Computed values

Task: estimate the SevenNet-0 (machine-learned potential) result for Nb3Co in Pm-3n, no. 223.
Answer: Voigt–Reuss–Hill shear modulus 49.46 GPa, Young's modulus (Voigt–Reuss–Hill average) 137.2 GPa, C11 287.4 GPa, C12 159.6 GPa, C44 41.64 GPa and highest zone-center phonon frequency of the computed cell 225.1 cm⁻¹

Task: estimate the PET-MAD-S 1.6 (machine-learned potential) result for MgCdGe2P4 in R3m, no. 160 (1 + 1 superlattice).
Answer: Voigt–Reuss–Hill shear modulus 24.34 GPa, Young's modulus (Voigt–Reuss–Hill average) 64.33 GPa, C11 90.20 GPa, C12 47.78 GPa, C13 36.74 GPa and C33 119.4 GPa